Q: What does DFT (r2SCAN) give for MgZrPd₂ (space group P4/mmm)?
A: The unit-cell edge length a is 3.264 Å, the length of lattice vector c is 6.563 Å, the ρ is 7.799 g/cm3, the average nearest-neighbor distance is 2.827 Å and the minimum interatomic distance is 2.822 Å.

Task: estimate the hybrid DFT (HSE06) result for Cd incorporated on the Zn sublattice in Ag₂ZnI₄ (silver tetraiodozincate) (space group Pmn2₁) (1 in 4).
Answer: unit-cell edge length a 9.295 Å, lattice parameter b 7.792 Å, length of lattice vector c 7.448 Å, avg. dopant–NN distance (4 neighbors) 2.811 Å and volumetric strain based on volume per atom 1.353 %

Task: estimate the DFT (r2SCAN) result for Mg incorporated on the Sn sublattice (site 1 of 3) in ordered Sn₁.₅Si₅.₅C (space group P3m1) (1 in 9).
Answer: unit-cell edge length a 3.759 Å, length of lattice vector c 25.76 Å, avg. dopant–NN distance (4 neighbors) 2.491 Å and volumetric strain based on volume per atom -1.307 %

Task: estimate the DFT (r2SCAN) result for CaCuF5 (space group C2/c) (remark: not the ground state).
Answer: unit-cell edge length a 8.904 Å, lattice parameter b 6.403 Å and length of lattice vector c 7.474 Å

Q: What does DFT (PBEsol) give for Sr substituting for Cd in zinc-blende CdS (space group F-43m) (1 in 16)?
A: The unit-cell edge length a is 5.869 Å, the avg. dopant–NN distance (4 neighbors) is 2.800 Å and the volumetric strain based on volume per atom is 2.295 %.

Task: estimate the DFT (PBEsol) result for Ti₄TaFe₅ (space group P4/mmm).
Answer: unit-cell edge length a 2.936 Å, length of lattice vector c 14.73 Å, ρ 8.522 g/cm3, average nearest-neighbor distance 2.540 Å and minimum interatomic distance 2.532 Å

Q: What does DFT (r2SCAN) give for TiPdCuIn (space group F4̄3m)?
A: The unit-cell edge length a is 6.310 Å.

Q: What does DFT (r2SCAN) give for Bi substituting for Ti in TiAu2 (space group I4/mmm) (1 in 9)?
A: The unit-cell edge length a is 3.478 Å, the length of lattice vector c is 8.638 Å, the avg. dopant–NN distance (10 neighbors) is 2.916 Å and the volumetric strain based on volume per atom is 3.210 %.

Task: estimate the DFT (r2SCAN) result for Hf incorporated on the Ta sublattice in Ta₃Al₂C (space group P4₁32) (1 in 12).
Answer: unit-cell edge length a 7.085 Å, avg. dopant–NN distance (2 neighbors) 2.257 Å and volumetric strain based on volume per atom 0.944 %

Task: estimate the DFT (r2SCAN) result for ordered AgAlSe₁.₅Te₀.₅ (space group C2).
Answer: unit-cell edge length a 12.64 Å, lattice parameter b 6.038 Å, length of lattice vector c 6.158 Å and β (conventional cell) 117.6 °

Q: What does DFT (r2SCAN) give for YCu₃Ga₂ (space group Cmmm)?
A: The unit-cell edge length a is 5.190 Å, the lattice parameter b is 8.727 Å and the length of lattice vector c is 4.094 Å.

Q: What does DFT (r2SCAN) give for Al substituting for Ge in LaAg2SnGe (space group I4mm) (1 in 5)?
A: The unit-cell edge length a is 4.465 Å, the length of lattice vector c is 11.43 Å, the avg. dopant–NN distance (5 neighbors) is 2.597 Å and the volumetric strain based on volume per atom is -0.003 %.

Q: What does DFT (r2SCAN) give for Li incorporated on the Cu sublattice (4-fold site) in Sr₂AgCu₃As₄ (space group C222) (1 in 9)?
A: The unit-cell edge length a is 6.145 Å, the lattice parameter b is 6.175 Å, the length of lattice vector c is 10.33 Å, the avg. dopant–NN distance (4 neighbors) is 2.709 Å and the volumetric strain based on volume per atom is 0.678 %.

Q: What does DFT (PBEsol) give for Cl incorporated on the S sublattice in RbEuS₂ (space group R3̄m) (1 in 14)?
A: The unit-cell edge length a is 4.143 Å, the length of lattice vector c is 22.55 Å, the avg. dopant–NN distance (3 neighbors) is 2.961 Å and the volumetric strain based on volume per atom is 0.643 %.

Q: What does DFT (r2SCAN) give for Cd substituting for In in Mg5Zn2In (space group Fmmm) (1 in 4) (remark: doubtful: the k-mesh, or the interpolation on it, may be too coarse)?
A: The unit-cell edge length a is 9.919 Å and the lattice parameter b is 10.18 Å.

Task: estimate the DFT (PBEsol) result for Fe incorporated on the Mn sublattice in Mn₂CoPtNi₂Al₂ (space group P4̄m2) (1 in 8).
Answer: unit-cell edge length a 3.845 Å, length of lattice vector c 6.589 Å, avg. dopant–NN distance (12 neighbors) 2.583 Å and volumetric strain based on volume per atom -0.297 %